Computed values

Within TASK, KCl2F (P4/mmm) (remark: doubtful) is found to have a hole mass (harmonic mean over directions) of 2.185 m_e.

Sn2HfSiO8 (Cmmm) was studied in DFT-PBEsol, where its hole mass (harmonic mean over directions) equals 1.767 m_e, its shear modulus (Hill average) equals 110.6 GPa, its Young's modulus (Hill average) equals 284.0 GPa, its Poisson's ratio (Hill average) equals 0.284 and its longitudinal speed of sound in a polycrystal equals 7.161 km/s.

Within DFT-r2SCAN, SrRuTeO6 (P312) is found to have a hole mass (harmonic mean over directions) of 1.760 m_e and a largest spin moment on one atom of 1.300 μB.

Within DFT-r2SCAN, CsRbMg3SiAs4 (P2) is found to have a hole mass (harmonic mean over directions) of 0.938 m_e, a highest zone-centre vibration of the computed cell of 378.7 cm⁻¹ and an energy of mixing from Rb2Mg3SiAs4 and Cs2Mg3SiAs4 in the C222 structure of 1.242 meV/atom.

Within rVV10, Pb2ZnO2Cl2 (C2/m) is found to have a hole mass (harmonic mean over directions) of 1.110 m_e, a shear modulus (Hill average) of 19.10 GPa, a Young's modulus (Hill average) of 50.44 GPa and a Poisson's ratio (Hill average) of 0.320.

CuYGeS4 (I-4) was studied in DFT (LDA), where its hole mass (harmonic mean over directions) equals 1.269 m_e.

Within DFT-PBEsol, Ga2Al2BP5 (R3m) is found to have a hole mass (harmonic mean over directions) of 0.277 m_e, a shear modulus (Hill average) of 53.05 GPa, a Young's modulus (Hill average) of 133.8 GPa, an elastic constant C11 of 162.1 GPa and an elastic constant C12 of 55.35 GPa.

Within rVV10, Sr3Bi2Se6 (R-3m) is found to have a hole mass (harmonic mean over directions) of 0.558 m_e, a shear modulus (Hill average) of 24.21 GPa, a Young's modulus (Hill average) of 60.73 GPa, an elastic constant C11 of 79.24 GPa and an elastic constant C12 of 22.93 GPa.

Within DFT-r2SCAN, Al3NP2 (Imm2) is found to have a hole mass (harmonic mean over directions) of 0.496 m_e.

Within DFT (LDA), SrZnSb (C2/m) is found to have a hole mass (harmonic mean over directions) of 0.340 m_e, a shear modulus (Hill average) of 19.33 GPa, a Young's modulus (Hill average) of 51.67 GPa, a Poisson's ratio (Hill average) of 0.336 and a longitudinal speed of sound in a polycrystal of 3.743 km/s.

Within DFT-r2SCAN, LuIn2GaO6 (P-6m2) (remark: doubtful) is found to have a hole mass (harmonic mean over directions) of 0.754 m_e.

Within PBEsol+D3(BJ), Li3AgCl4 (I-42m) (remark: doubtful) is found to have a hole mass (harmonic mean over directions) of 2.756 m_e.

Within rVV10, BaSeSO6 (R3) (remark: doubtful) is found to have a hole mass (harmonic mean over directions) of 2.064 m_e.

Within PBEsol+D3(BJ)-ATM, ordered Al0.25In0.75O (Amm2) (remark: doubtful) is found to have a hole mass (harmonic mean over directions) of 0.324 m_e.

Sr2SiSe5 (Cm) was studied in DFT (LDA), where its hole mass (harmonic mean over directions) equals 0.417 m_e.

Within GLLB-SC, CaSn2Te3 (P-3m1) is found to have a hole mass (harmonic mean over directions) of 0.169 m_e.

Within DFT-HSE06, Na2YAgI2Br4 (P1) is found to have a hole mass (harmonic mean over directions) of 1.137 m_e, a shear modulus (Hill average) of 5.98 GPa, a Young's modulus (Hill average) of 15.81 GPa, a highest zone-centre vibration of the computed cell of 198.8 cm⁻¹, a Poisson's ratio (Hill average) of 0.322 and a longitudinal speed of sound in a polycrystal of 2.405 km/s.

Mg2MnI6 (C2/m) was studied in r²SCAN+rVV10 (remark: doubtful), where its hole mass (harmonic mean over directions) equals 0.877 m_e.

BaCaGeS4 (P21/m) was studied in AM05, where its hole mass (harmonic mean over directions) equals 0.776 m_e.

Within DFT-r2SCAN, ordered Hg0.5Zn0.5S (I-42d) is found to have a hole mass (harmonic mean over directions) of 0.286 m_e.

Within DFT-PBEsol, YTaN2O (Ima2) is found to have a hole mass (harmonic mean over directions) of 1.585 m_e, a shear modulus (Hill average) of 107.4 GPa, a Young's modulus (Hill average) of 278.0 GPa, a Poisson's ratio (Hill average) of 0.294 and a longitudinal speed of sound in a polycrystal of 6.577 km/s.

Within DFT-r2SCAN, MgCd2F6 (P-31m) is found to have a hole mass (harmonic mean over directions) of 1.874 m_e.

Within r²SCAN+D4, TlGa3O4Cl4 (Fmm2) is found to have a hole mass (harmonic mean over directions) of 1.895 m_e and a highest zone-centre vibration of the computed cell of 722.5 cm⁻¹.

Within DFT-r2SCAN, KLiNb2O6 (R3m) is found to have a hole mass (harmonic mean over directions) of 1.597 m_e.